{"formula": "dissociation of TiOI into TiI and O in the gas phase", "xc": "ωB97M-V//ωB97X-D3(BJ)", "remark": "not checked against measurements; unsure, as CCSD(T) disagrees", "dissociation energy at 0 K [eV]": 6.95}
{"formula": "gas-phase dissociation Zn(OSiMe3) → Zn + OSiMe3", "xc": "B2GP-PLYP-D3(BJ)//ωB97X-D3(BJ)", "remark": "not checked against measurements", "dissociation energy at 0 K [eV]": 2.11}
{"formula": "gas-phase dissociation TiCl(NMe2)2 → TiCl(NMe2) + NMe2", "xc": "ωB97M-V//ωB97X-D3(BJ)", "remark": "not checked against measurements", "dissociation energy at 0 K [eV]": 3.46}
{"formula": "dissociation of WCl3(NH2) into WCl2(NH2) and Cl in the gas phase", "xc": "r²SCAN-D4//ωB97X-D3(BJ)", "remark": "not checked against measurements", "dissociation energy at 0 K [eV]": 3.89}
{"formula": "dissociation of GeBrI3 into GeBrI2 and I in the gas phase", "xc": "r²SCAN-D4//ωB97X-D3(BJ)", "remark": "not checked against measurements", "dissociation energy at 0 K [eV]": 2.21}
{"formula": "dissociation of SiBrI3 into SiI3 and Br in the gas phase", "xc": "CCSD(T)//ωB97X-D3(BJ)", "remark": "not checked against measurements", "dissociation energy at 0 K [eV]": 3.53}
{"formula": "dissociation of RhOI into RhO and I in the gas phase", "xc": "ωB97M-V//ωB97X-D3(BJ)", "remark": "not checked against measurements", "dissociation energy at 0 K [eV]": 2.11}
{"formula": "dissociation of C2H3F into C2H3 and F in the gas phase", "case": "parent molecule: fluoroethylene", "xc": "B2GP-PLYP-D3(BJ)//ωB97X-D3(BJ)", "remark": "not checked against measurements", "dissociation energy at 0 K [eV]": 5.25}